VSnSe4 (space group P2/m), two-dimensional crystal, 2 layers thick
functional: DFT-LDA
density of states within about 0.2 eV of the Fermi level: 0.494 states/eV per atom
spin polarisation near the Fermi level: 45.96 %
largest spin moment on one atom: 1.084 μB

ordered PbI1.75Br0.25, two-dimensional crystal
functional: PET-OMat-S (machine-learned potential)
remark: doubtful: the cell and its end members may not have kept one structure
energy of mixing from PbI2 and PbBr2 as such sheets: 0.903 meV/atom

TiSiO4 (space group Cmmm)
functional: r2SCAN meta-GGA
remark: doubtful: two programs disagree under PBEsol
static permittivity: 61.9
expt.: Ti0.5Si0.5O2 (alloy): static permittivity = 23 (sol-gel film calcined at 600 C, 0.5 kHz to 13 MHz, approximate)

MoTiS3Te (space group P3m1)
functional: r2SCAN+rVV10
remark: doubtful
density of states within about 0.4 eV of the Fermi level: 0.369 states/eV per atom
spin polarisation near the Fermi level: 41.46 %

MgSc2S4 thiospinel
functional: mBJ
hole mass (harmonic mean over directions): 0.733 m_e

Pd2AuAgCu2Sn2 (space group Pm)
functional: DFT (PBE)
energy of formation: -0.18 eV per atom

TiTaNb2N4 (space group P3m1), at a (0001) biaxial strain of +1.5%
functional: DFT (PBEsol)
density of states within about 0.4 eV of the Fermi level: 0.319 states/eV per atom

Ge2N2O(010) surface (space group Cmc2_1), film 5.8 angstroms in thickness
functional: PBE0@PBE
calculated smallest direct gap: 3.667 eV

SrAgAs(11-20) surface (space group P6_3/mmc), film 6.7 angstroms in thickness
functional: r2SCAN meta-GGA
calculated band gap: 0.16 eV

ordered LiCl0.5Br0.5 (space group P4/mmm), Mg_Li (next to 2 Br and 4 Cl), substitution level 1/16
functional: DFT (PBEsol)
net spin moment of the cell: 0.948 μB
largest spin moment on one atom: 0.183 μB

monoclinic KO3Cl(010) surface, film 11.2 angstroms in thickness
functional: PBE+D3
electron affinity: 2.04 eV

Bi3SbTe6 (space group Cm), two-dimensional crystal, layer count 1
functional: PBE+D3(BJ)
energy of formation: -0.11 eV per atom

CaMn5S6(100) surface (space group C2/m), film 5.5 angstroms in thickness
functional: DFT (PBE)
remark: not the ground state
work function: 4.50 eV

Pt2GeSi (space group Pmc21), (010) surface, 17.9 Å film
functional: DFT (PBE)
remark: doubtful: it includes the strain energy of another functional's geometry
surface energy: 1.63 J/m²

InAlAsSb (space group P3m1), V_In^0 (next to 4 As), 36-atom supercell, elemental reference states
functional: PET-OMat-S (machine-learned potential)
defect formation energy: 2.89 eV

InGa3P2As2(010) surface (space group Cm), film 10.0 angstroms in thickness
functional: DFT (PBEsol)
calculated smallest direct gap: 1.062 eV